Computed values

We ran r²SCAN on Ce2CmO6 [P-3m1, trigonal] and found that its density of states at the Fermi energy is 0.19 per eV per atom.
We ran r2SCAN+U on Rb2VF4 [I4/mmm, tetragonal] and found that its total magnetic moment per atom is 0.0 Bohr magnetons per atom.
When Pb2MgTeO6 [Fm-3m] is calculated with r2SCAN shifted to the HSE06 gap, the threshold energy for direct absorption of 10 per micrometer is 5.01 eV, the optical absorption coefficient for vertical transitions at a wavelength of 589 nm is 0.00 per μm and the η_max of an ideal 0.5 μm thick solar cell (direct transitions only) is 0.0 %.
When Ca3Pt2As4 [C2/m, monoclinic] is calculated with r²SCAN, the C11 is 105 GPa, the C12 is 51.7 GPa, the C13 is 63.1 GPa, the C22 is 193 GPa, the C23 is 55.0 GPa and the C33 is 119 GPa.
When CuGaOS [P21/c, monoclinic] is calculated with r²SCAN, the avg. Bader vol. (Cu) is 13.4 Å^3, the avg. Bader vol. (Ga) is 11.0 Å^3, the avg. Bader vol. (O) is 16.8 Å^3 and the avg. Bader vol. (S) is 25.8 Å^3.
We ran r2SCAN+rVV10 on TaRh2Te6 [C2/m, monoclinic] and found that its DOS at E_F with SOC is 0.41 per eV per atom.
We ran r2SCAN+U on NiPtF6 [P-31c, trigonal] and found that its total magnetic moment per atom is 0.2 Bohr magnetons per atom. In the lab, NiPtF6 (phase not stated) shows a saturation moment per atom of 0.138 μB (4.2 K).
When CaMn2O6 [C2/m, monoclinic] is calculated with r2SCAN+U shifted to the HSE06 gap, the calculated energy difference ΔE (absorption onset minus band gap) is 0.11 eV, the threshold energy for direct absorption of 10 per micrometer is 2.02 eV and the η_max of an ideal 0.5 μm thick solar cell (direct transitions only) is 23.6 %.
When Sc2Pt2Si3 [Cmcm] is calculated with r²SCAN, the Im ε_inter at ħω = 0.5 eV is 41, the Im ε_inter at ħω = 0.75 eV is 24, the Im ε_inter at ħω = 1 eV is 23, the Im ε_inter at ħω = 1.25 eV is 21, the Im ε_inter at ħω = 1.5 eV is 18 and the Im ε_inter at ħω = 2 eV is 20.
We ran r²SCAN on Ag2Zn5Ga5 [C2/m, monoclinic] and found that its density of states at the Fermi energy is 0.31 per eV per atom.
When Pd2In [C2/m, monoclinic] is calculated with r²SCAN, the unscreened free-carrier plasma energy ħω_p is 5.89 eV, the lowest unscreened intraband plasma energy over electric-field directions is 4.29 eV, the quasi-static Q_LSPR (−ε_1/ε_2) at 633 nm is 0.51, the solar absorptance α_s (opaque) is 35 %, the visible transmittance T_vis at a film thickness of 10 nm is 29 % and the hyperbolic bandwidth is 0.00 eV.
We ran r²SCAN on VMoNi4 [C2/m, monoclinic] and found that its wavelength at the reflectance minimum is 660 nm and its reflectivity at the dip is 60 %.
We ran HSE06 on PdIr2F9 [P321] and found that its calculated direct gap E_g^dir is 0.54 eV.
We ran r²SCAN on La6Al2SiS14 [P3, trigonal] and found that its avg. Bader charge (La) is 1.96 e, its avg. Bader charge (Al) is 2.34 e, its avg. Bader charge (Si) is 2.72 e and its avg. Bader charge (S) is -1.37 e.
We ran r²SCAN on Y3VPd12 [P4/mmm, tetragonal] and found that its Y 4d PDOS at E_F (states/eV/Y atom) is 0.27, its V 3d PDOS at E_F (states/eV/V atom) is 1.61 and its Pd 4d PDOS at E_F (states/eV/Pd atom) is 0.17.
We ran r²SCAN on V3Mo3Fe [P21/m, monoclinic] and found that its largest spin magnetic moment in an atom-centered sphere is 2.32 Bohr magnetons.
We ran r²SCAN on RhPt2Zn [P4/mmm] and found that its compression modulus is 234 GPa.
When V4Cr3Co [Pmmm] is calculated with r²SCAN, the wavelength at the reflectance minimum is 720 nm and the reflectivity at the dip is 54 %.
When Hf4CoCu [P4/mmm, tetragonal] is calculated with r²SCAN, the density of states at the Fermi energy is 0.65 per eV per atom.
When BiPO4 [I41/amd] is calculated with r²SCAN, the avg. Bader vol. (Bi) is 16.1 Å^3, the avg. Bader vol. (P) is 2.8 Å^3 and the avg. Bader vol. (O) is 14.9 Å^3.
When BaLuAgSe2S [Cmcm, orthorhombic] is calculated with HSE06, the calculated direct gap E_g^dir is 2.57 eV and the calculated E_g (with SOC) is 2.10 eV.
We ran r²SCAN on Hf2V3W [R-3m, rhombohedral] and found that its Hf 5d PDOS at E_F (states/eV/Hf atom) is 1.30, its V 3d PDOS at E_F (states/eV/V atom) is 1.52 and its W 5d PDOS at E_F (states/eV/W atom) is 0.36.
We ran r²SCAN on Nb2CrCo3 [R-3m, rhombohedral] and found that its shear modulus is 80.3 GPa, its Young's modulus (Y) is 210 GPa, its ν is 0.31, its density is 8.72 g/cm³, its bulk modulus B is 180 GPa and its universal elastic anisotropy index is 0.25.
When Lu7YO12 [I212121, orthorhombic] is calculated with r²SCAN, the convex hull distance ΔE_hull is 2 meV/atom, the crystal binding energy relative to isolated atoms is 7.29 eV atom⁻¹ and the density is 8.92 g/cm³.